At the LAK on r2SCAN geometries level, an O atom (neighbours Zn at 2.00 Å (which has 4 O), Zn at 2.06 Å (5 O), Zn at 2.12 Å (4 O), In at 2.17 Å (6 O); 3.56 Å from the defect) at an O vacancy holding one H (charge 0; as H on metal; the missing O was bonded to 1 In, 1 Ga and 2 Zn; nearest metals Ga at 1.9 Å, Zn at 2.0 Å, In at 2.2 Å, Zn at 2.7 Å and Ga at 3.5 Å) in low-density amorphous InGaZnO4 (5.53 g/cm³) (remark: not checked against measurements; a learned potential made the glass; it may ionize in a larger cell; this form is never the stable one in HSE06) shows a ¹⁷O isotropic hyperfine coupling constant of -99.0 MHz, a principal ¹⁷O hyperfine coupling constant of smallest magnitude of -89.0 MHz, a ¹⁷O hyperfine principal value (intermediate in magnitude) of -90.0 MHz and a principal ¹⁷O hyperfine coupling constant of largest magnitude of -118 MHz.